Calculated properties

formula & case & theory & remark & result \\
\hline
HF2⁻-mediated Si–O bond scission in the SiO2 model cluster Si(OH)3-OSiH3 in water & 2 further explicit waters, etchant at 1 mol/L, associative path & ωB97M-V/SMD//B3LYP-D4 & this method missed its lab check; the change with temperature is unreliable & ΔG‡(80 °C, largest rise from reactants or any earlier minimum) 51.3 kJ/mol; log10 k (Eyring, per bond, k in s⁻¹, 80 °C, 1 M etchant) 5.3 \\
Si–C cleavage reaction of Si(OH)3-CH(SiH3)2 (a cluster modeling SiC or SiCO) with HF in water & 3 further explicit waters, etchant at 1 mol/L, associative path & ωB97M-V/SMD//B3LYP-D4 & this method missed its lab check; the change with temperature is unreliable & ΔG‡(80 °C, largest rise from reactants or any earlier minimum) 145.4 kJ/mol; log10 k (Eyring, per bond, k in s⁻¹, 80 °C, 1 M etchant) -8.6 \\
aqueous-phase reaction Si(GeH3)2(OH)-SiH3 + OH⁻ (Si–Si cleavage, SiGe cluster model) & 3 further explicit waters, etchant at 1 mol/L, associative path & ωB97M-V/SMD//B3LYP-D4 & this method missed its lab check; the change with temperature is unreliable & ΔG‡(80 °C, largest rise from reactants or any earlier minimum) 58.4 kJ/mol; log10 k (Eyring, per bond, k in s⁻¹, 80 °C, 1 M etchant) 4.2 \\
In-P bond breaking by H2O in the water-solvated In(OH)2(H2O)-PH2 cluster model of InP & 1 further explicit water, in pure water, hydrolysis & ωB97M-V/SMD//B3LYP-D4 & this method missed its lab check; the change with temperature is unreliable; the metal has fewer neighbors than in many solids, so may react far more easily than its film; the metal may hold too few waters; ωB97M-V's barriers on metals are below measured ones & ΔG‡(80 °C, largest rise from reactants or any earlier minimum) 107.5 kJ/mol; decadic logarithm of the Eyring–Polanyi rate per bond in s⁻¹ at 80 °C in neat water -3.0; ΔG‡(160 °C, largest rise from reactants or any earlier minimum) 119.9 kJ/mol; decadic logarithm of the Eyring–Polanyi rate per bond in s⁻¹ at 160 °C in neat water -1.5 \\